{"compound": "Zr-Ti-Mn-Pd compound ZrTiMnPd", "space_group": "P4mm, No. 99", "method": "AM05", "calculated band gap [eV]": 0.00}